Q: What does r²SCAN+rVV10 give for trimethyl(pyrrolidino)silane adsorbed on bare Ru(0001) (adsorbed without dissociation, 0.99/nm²)?
A: The adsorbate net charge from Bader analysis is 0.02 e and the Δφ upon adsorption is -1.73 eV.